At the rev-vdW-DF2//r²SCAN+rVV10 level, the reaction O-H* + HfCl4 → O-HfCl3* + HCl at a full inhibitor layer of butanethiol (bound by BuSH + OH* → C4H9S* + H2O; 3.3 per nm²) on amorphous HfO$_2$ with 6.7 OH/nm² (1.19 nm² cell) (remark: not checked against measurements; from a constrained structure, not a true saddle; one patch of a glass that a learned potential made) shows a transition-state energy (relative to the separated reactants) of -0.54 eV, an activation barrier (from the adsorbed state) of 0.70 eV and a shift of the transition-state energy by the inhibitor (inhibited less uninhibited surface, each at its best site) of 0.78 eV. At the optB88-vdW//r²SCAN+rVV10 level, the reaction [C2H2N3]* + HfCp(NMe2)3 → NMe2* + [C2H2N3]Hf(C5H5)(NMe2)2 (HfCp(NMe2)3 = (cyclopentadienyl)tris(dimethylamido)hafnium) at a full inhibitor layer of 1,2,4-triazole (bound by triazole + OH* → C2H2N3* + H2O; 3.4 per nm²), less one molecule per cell, on amorphous SiO$_2$ with 4.1 OH/nm² (1.45 nm² cell) (remark: not checked against measurements; a higher saddle may lie on the way; an unconfirmed saddle; one patch of a glass that a learned potential made; the slab has a lower form) shows a transition-state energy (relative to the separated reactants) of -0.55 eV and an activation barrier (from the adsorbed state) of 0.63 eV. According to r²SCAN+rVV10, the reaction MoF6 → MoF5* + F* at a full inhibitor layer of pyridine (bound by pyridine → C5H4N* + ½ H2; 4.5 per nm²) on bare TiN(100) (1.78 nm² cell) (remark: not checked against measurements; from a constrained structure, not a true saddle; the top may be a constrained point on the way into the layer) has a transition-state energy (relative to the separated reactants) of -1.63 eV and a shift of the transition-state energy by the inhibitor (inhibited less uninhibited surface, each at its best site) of 2.94 eV. At the HSE06-D3(BJ)//r²SCAN+rVV10 level, the reaction [C6H5O]* + MoCl5 → Cl* + [C6H5O]MoCl4 at a full inhibitor layer of phenol (bound by phenol + OH* → C6H5O* + H2O; 3.6 per nm²), less one molecule per cell, on amorphous Al$_2$O$_3$ with 7.2 OH/nm² (1.11 nm² cell) (remark: not checked against measurements; from a constrained structure, not a true saddle; one patch of a glass that a learned potential made; the products lie above the transition state; the slab has a lower form) shows a transition-state energy (relative to the separated reactants) of -0.30 eV. At the rev-vdW-DF2//r²SCAN+rVV10 level, the reaction [CHO2]* + Ru(EtCp)2 → EtCp* + [CHO2]Ru(EtCp) (Ru(EtCp)2 = bis(ethylcyclopentadienyl)ruthenium) at a full inhibitor layer of HCOOH (bound by HCOOH + NH2* → CHO2* + NH3; 4.3 per nm²), less one molecule per cell, on amorphous Si$_3$N$_4$, surface groups: 4.3 NH$_2$/nm² + 4.3 NH/nm² (1.16 nm² cell) (remark: not checked against measurements; a higher saddle may lie on the way; from a constrained structure, not a true saddle; its edge-sharing tetrahedra may be unusually reactive; one patch of a glass that a learned potential made; the slab has a lower form) shows a transition-state energy (relative to the separated reactants) of 3.23 eV. According to r²SCAN+rVV10, the reaction [C5H7O2]* + Ru(chd)(CO)3 → [C5H7O2]Ru(chd)(CO)2* + CO (Ru(chd)(CO)3 = tricarbonyl(1,3-cyclohexadiene)ruthenium) at a full inhibitor layer of acetylacetone (enol) (bound by Hacac → C5H7O2* + ½ H2; 2.5 per nm²), less one molecule per cell, on bare Ru(0001) (1.57 nm² cell) (remark: not checked against measurements; an unconfirmed saddle) has a transition-state energy (relative to the separated reactants) of -0.45 eV and an activation barrier (from the adsorbed state) of 2.75 eV. At the HSE06-D3(BJ)//r²SCAN+rVV10 level, the reaction O-H* + GaMe3 → O-GaMe2* + CH4 (first ligand exchange) on OH-covered wurtzite ZnO(0001) with 5.6 bridging OH groups per nm² (1.08 nm² cell) (remark: r2SCAN+rVV10 missed its lab check on barriers; the polar slab has an unscreened field) shows a transition-state energy (relative to the separated reactants) of -0.29 eV and a reverse barrier (from the adsorbed products) of 1.92 eV. At the rev-vdW-DF2//r²SCAN+rVV10 level, the reaction MoCl5 → MoCl4* + Cl* at a full inhibitor layer of 1,2-ethanedithiol (bound by ethanedithiol → C2H4* + 2 S* + H2; 2.0 per nm²), less one molecule per cell, on bare W(110) (1.48 nm² cell) (remark: not checked against measurements; the inhibitors move aside, over an unknown barrier) shows a transition-state energy (relative to the separated reactants) of -4.74 eV, an activation barrier (from the adsorbed state) of 0.33 eV, a shift of the transition-state energy by the inhibitor (inhibited less uninhibited surface, each at its best site) of 1.39 eV and a reaction energy (from the separated reactants to the adsorbed products) of -5.81 eV.